First-principles data

According to PET-OMat-S (machine-learned potential), LaInAl (P63/mmc, no. 194) (remark: without LO-TO splitting) has a highest zone-center phonon of 259 cm-1.
At the PET-OMat-S (machine-learned potential) level, BeZnSnPbBi4 (I-4, no. 82) (remark: without LO-TO splitting) shows a highest zone-center phonon of 416 cm-1.
At the r2SCAN meta-GGA level, LiAgF2 (P63/mmc) (remark: without LO-TO splitting) shows a highest zone-center phonon of 574 cm-1.
At the MACE-MPA-0 (machine-learned potential) level, SiGe3 (R-3m, no. 166) (remark: without LO-TO splitting) shows a highest zone-center phonon of 399 cm-1.
At the DFT (PBEsol) level, AgMg2GaSe4 (I-42m) (remark: without LO-TO splitting) shows a highest zone-center phonon of 282 cm-1.
According to DFT (PBEsol), CaZrIr2 (P4/mmm, no. 123) (-1.5% (001) biaxial strain) (remark: without LO-TO splitting) has a highest zone-center phonon of 257 cm-1.
According to DFT (PBEsol), LiCuF2 (R-3m, no. 166) (remark: without LO-TO splitting) has a highest zone-center phonon of 554 cm-1.
According to DFT (PBEsol), Hg3SnSeTe3 (P4/mmm, no. 123) (cell parameters taken from Pb3SnSeTe3) (remark: without LO-TO splitting) has a highest zone-center phonon of 108 cm-1.
According to HISS, Tl2SCl6 (Immm, no. 71) (cell parameters taken from K2SCl6) (remark: without LO-TO splitting) has a highest zone-center phonon of 335 cm-1.
At the BEEF-vdW level, InB3As4 (P-4m2) (remark: without LO-TO splitting) shows a highest zone-center phonon of 641 cm-1.
According to optB88-vdW, NiPd2Zn (Fm-3m, no. 225) (remark: without LO-TO splitting) has a highest zone-center phonon of 200 cm-1.
According to MACE-MPA-0 (machine-learned potential), RhPdZnAl (P4mm, no. 99) (6 GPa) (remark: without LO-TO splitting) has a highest zone-center phonon of 317 cm-1.